Simulation summary

Within PBE, a diamond-cubic Ge(110) slab (slab thickness 10.2 Å, H-passivated) is found to have a valence band maximum below the vacuum level of 4.42 eV. A two-dimensional crystal of Br₃Cl₃CrTi was studied in PBEsol, where its magnetic moment per atom equals 0.50 μB/atom. ZrTiO4 [P21] was studied in PBE, where its average nearest-neighbor distance around Zr (CN = 7) equals 2.155 Å. InAlAsSb [Pm] was studied in r²SCAN, where its cell volume per atom equals 28.8 A^3/atom. NbSe₂Te₂W [P6̄m2] was studied in r2SCAN+rVV10, where its bulk modulus K equals 40 GPa. CoNiSi2 [Pmc21] was studied in SevenNet-l3i5 (machine-learned potential), where its cell volume per atom equals 12.0 A^3/atom. Cd₂Hg₃Mg₂Te₈Zn [Cm] was studied in PBE, where its cell volume per atom equals 35.1 A^3/atom. N substituting for O (N_O) in cuprite Cu₂O (sublattice concentration 1/8) was studied in SevenNet-0 (machine-learned potential), where its ΔE_sub equals 2.32 eV. Ge substituting for Sn (Ge_Sn) in C₄Si₃Sn [R3m] (sublattice concentration 1/4) was studied in PBE, where its lattice parameter along the a axis equals 3.205 Å, its c-axis length equals 31.54 Å, its average of the 4 shortest interatomic distances from the doping site equals 1.976 Å and its ΔV_atom/V_atom equals -2.018 %. a C₂PTa(112̄0) slab [R3m] (t_film = 12.1 Å) was studied in r2SCAN+SOC, where its workfunction equals 3.66 eV. Within WC, the (110) surface of RuCoSi2 [P4/mmm] (8.2 Å film) (remark: doubtful: it includes the strain energy of another functional's geometry) is found to have a surface energy per unit area of 1.38 J m⁻². The (11-20) surface of Bh CoPt [P-6m2] (5.4 Å film) was studied in LDA (remark: doubtful: it includes the strain energy of another functional's geometry), where its surface energy per unit area equals 2.59 J m⁻². Ge₂HfO₈Ti [I4̄m2] was studied in PBE, where its highest phonon frequency at q = 0 for the cell used in the calculation equals 899.0 1/cm. Within r2SCAN+rVV10, a two-dimensional crystal of C₂FeN₂S₂ [C2/m] (2-layer stack) is found to have a magnetic moment per atom of 0.57 μB/atom. Within r²SCAN, the (10-10) surface of breithauptite (NiSb) [P63/mmc] (10.2 Å film) (remark: doubtful: it includes the strain energy of another functional's geometry) is found to have a surface energy per unit area of 0.91 J m⁻². Within TPSS, W4Co4B2AsP [Pm] (remark: doubtful: it includes the strain energy of another functional's geometry) is found to have an E_form of -0.31 eV per atom. Cl₄MgZn [C2/m] was studied in PBE+D3(BJ), where its Hill shear modulus equals 11.99 GPa and its Young's modulus (Voigt–Reuss–Hill average) equals 30.63 GPa. Within LDA, a GaIn₃Te₄(100) slab [I4̄2m] (t_film = 12.3 Å) (remark: doubtful: the gap is so narrow that the bands may be crossed or inverted) is found to have a computed band gap Eg of 0.02 eV. fcc Ir was studied in PW91, where its DOS within ~0.4 eV of EF equals 0.863 states/eV per atom. Within r²SCAN, a neutral Zr vacancy (next to 5 S and 1 Se) in Zr2Sn2S7Se [Cm] (24-atom cell) is found to have a mean outward displacement of first-shell atoms from the defect site of -0.192 Å and a largest atomic shift in the host crystal of 0.802 Å. Fe₂Ni₃Pt [P4/mmm] was studied in WC (remark: doubtful: it includes the strain energy of another functional's geometry), where its E_form equals -0.04 eV per atom. Within MS2, a CdMgSSe(112̄0) slab [P3m1] (t_film = 10.4 Å) is found to have an electron affinity χ of 3.68 eV. Within PBEsol, Nb substituting for Hf in HfTiC2 [R-3m] (25% Nb) is found to have a DOS within ~0.4 eV of EF of 0.196 states/eV per atom. Within SevenNet-l3i5 (machine-learned potential), As₂BaMoO₈ [C2/m] is found to have a Hill shear modulus of 26.12 GPa, a Young's modulus (Voigt–Reuss–Hill average) of 66.75 GPa, a highest phonon frequency at q = 0 for the cell used in the calculation of 875.2 1/cm, a Poisson's ratio (Voigt–Reuss–Hill average) of 0.278, a longitudinal sound speed in the polycrystalline material of 4.400 km/s and an isotropic aggregate VS of 2.440 km/s.